According to r2SCAN molecular dynamics, the recoil ejection of O from the surface of bare bixbyite Y2O3(111) (PKA: outermost O with 3 O–Y bonds to the surface, E_PKA = 10.19 eV, direction: outward normal, cell: 1.94 nm², temperature: 0 K, one trajectory) has an O height change z(4.94 fs) − z(0) of 0.54 Å, an O height change z(10.41 fs) − z(0) of 1.07 Å, an O height change z(15.8 fs) − z(0) of 1.51 Å, an O height change z(23.86 fs) − z(0) of 2.04 Å, an O height change z(33.86 fs) − z(0) of 2.57 Å and an O height change z(43.33 fs) − z(0) of 3.01 Å. At the r2SCAN molecular dynamics level, the recoil ejection of O from the surface of initially bare Al(100), then modified (added O: 3.1 per nm²) (kick along the outward normal to the O atom, which has 3 O-Al bonds to the surface and is outermost, 1.27 nm² cell at 0 K, one trajectory after a recoil of 10.07 eV) shows an O height change z(57.08 fs) − z(0) of 3.52 Å, an O height change z(71.85 fs) − z(0) of 4.03 Å and an O height change z(88.15 fs) − z(0) of 4.54 Å.